First-principles data

We ran r²SCAN+rVV10 on Ta(OEt)5 adsorbed on α-cristobalite SiO2(101) with 4.9 single silanols per nm² (coverage 0.61 per nm², intact) (remark: this method missed its lab check; counts from the monomer, though the vapour can be largely dimers) and found that its adsorption energy (negative if bound) is -1.61 eV.